DFT results

Compound; Case; Theory; Remark; Result
crystalline Ti₃ScC₄ on top of HfO₂; -; r2SCAN; "a learned potential made the glass; this method failed its lab check"; effective work function 3.508 eV
Ag₂BaSnSe₄ (010) grown on Ag₅SbS₄ (110); -; r2SCAN+rVV10 with HSE06 band edges; -; "valence offset (film less substrate) 0.94 eV; conduction offset (film less substrate) 0.33 eV"
InGaAs₂ (100) [zincblende (110)] grown on InP (110); -; r2SCAN+rVV10 with HSE06 band edges; not checked against measurements; "valence offset (film less substrate) 0.52 eV; conduction offset (film less substrate) -0.30 eV"
O-terminated diamond (110)–Ta interface; -; r2SCAN; -; interface energy -4.08 J/m²
O interstitial at the NiSi(100)/Si(111) interface; 1.3 x 10^14 cm^-2; HSE06; "another sort of site lies lower; an idealized interface; the same calculation in r2SCAN failed its lab check"; shift of the electron barrier (doped less clean) 0.00 eV
β-Al₀.₅In₀.₂₅Ga₁.₂₅O₃/β-Al₀.₇₅In₀.₅Ga₀.₇₅O₃ interface (substrate: β-Al₀.₇₅In₀.₅Ga₀.₇₅O₃(2̄01)); -; a dielectric-dependent hybrid + spin-orbit coupling; this method failed a lab check: barrier for holes; hole barrier from the first layer into the second -0.070 eV
HoNiSb (110)/PrScO₃ (100); -; r2SCAN+rVV10; -; "work of separation 1.27 J/m²; shortest distance across 2.04 Å; interface dipole 0.46 eV"
crystalline Ru₃W on top of Al₂O₃, with 7 O/nm² at the interface; -; r2SCAN; a learned potential made the glass; "work function of the parted electrode 5.890 eV; unrelaxed work of separation 1.544 J/m²"
CuInSe₂ (101) grown on CdSiAs₂ (101); -; HSE06; this method missed its lab check; "valence offset (film less substrate) -0.40 eV; conduction offset (film less substrate) -1.12 eV"
NiSi (001)/CoF₂ (110); -; r2SCAN+rVV10; this method failed a lab check: work of separation; work of separation 1.22 J/m²
LaO₁.₀₉N₀.₂₇ in contact with GaN; -; dielectric-dependent PBE0; a learned potential made the glass; computed insulator gap 3.207 eV
Ga₂AsP (112) [zincblende (110)] grown on CuGaSe₂ (110), lattice match 2; -; HSE06; not checked against measurements; "valence offset (film less substrate) 0.08 eV; conduction offset (film less substrate) 0.47 eV"
Co (0001) on BaO (110); -; r2SCAN+rVV10 with HSE06 band edges; -; electron barrier 0.24 eV
HfTe₅ (021)/Ge₂ON₂ (100); -; r2SCAN+rVV10; this method failed a lab check: work of separation; work of separation 1.23 J/m²
Pb (111) on BP (110); -; r2SCAN+rVV10 with HSE06 band edges; -; electron barrier 1.30 eV
SiGe (100)–TiH₂ interface; -; r2SCAN; -; interface energy 1.11 J/m²
ZnO (0001)A/BAs (111)B; -; r2SCAN+rVV10; -; "work of separation 3.50 J/m²; shortest distance across 1.40 Å; interface dipole -1.07 eV"
bilayer with MoTeS on top of PtSSe; -; r2SCAN+rVV10 with HSE06 band edges; -; electron barrier from the lower sheet into the upper -0.746 eV
ZrOs on AlN(0001); -; r2SCAN; -; interface energy 2.34 J/m²
LaRhO₃ (001)/GaAs (110); -; r2SCAN+rVV10; -; "work of separation 1.81 J/m²; shortest distance across 1.89 Å; interface dipole -0.53 eV"
NbAu₂ (101̄1)/ZnGeN₂ (120) Schottky contact; -; r2SCAN+rVV10 with HSE06 band edges; this method failed a lab check: a barrier's change between two metals on one substrate; "electron barrier 1.20 eV; hole barrier 2.07 eV"
Zr₀.₆La₀.₄O₁.₈ in contact with 4H-SiC; -; dielectric-dependent PBE0; a learned potential made the glass; computed insulator gap 5.532 eV
H-terminated diamond (111)–ScAg₄ interface; -; r2SCAN with HSE06 band edges; this method failed its lab check; "electron barrier 4.46 eV; hole barrier 0.83 eV"
ZnSe (110)–Sr₅Si₃ interface; -; r2SCAN; -; interface energy -1.61 J/m²
I-42d CuAlSe2(110) on P-4m2 Ga2AsP(100) [zincblende (110)]; -; r2SCAN+rVV10 with dielectric-dependent hybrid r2SCAN band edges; not checked against measurements; "valence offset (film less substrate) -0.46 eV; conduction offset (film less substrate) 0.26 eV"
AlN (0001)–PtSn interface; -; r2SCAN with HSE06 band edges; this method failed its lab check; "electron barrier 2.94 eV; hole barrier 2.67 eV"
Mg₃Sb₂ (0001) grown on SiS₂ (010); -; r2SCAN+rVV10 with HSE06 band edges; -; "valence offset (film less substrate) 3.63 eV; conduction offset (film less substrate) 0.28 eV"
TaC (100)/Ba₃As₁₄ (001); -; r2SCAN+rVV10; -; "shortest distance across 2.70 Å; interface dipole -1.73 eV"
ZrGe2 on 3C-SiC(110); -; r2SCAN with HSE06 band edges; this method failed its lab check; "electron barrier 0.69 eV; hole barrier 1.53 eV"
Cd (0001) on C-terminated MoC (0001); -; r2SCAN+rVV10; -; "work of separation 2.01 J/m²; work of adhesion (at most twice the metal's surface energy) 0.92 J/m²; contact angle 0 degrees; spacing 2.02 Å"
LiCl (100)/Ba₃GeO (010); -; r2SCAN+rVV10; -; "work of separation 0.34 J/m²; shortest distance across 1.77 Å; interface dipole -0.73 eV"
W (110) on baddeleyite-type HfO₂ (111); -; r2SCAN+rVV10; -; spacing 1.61 Å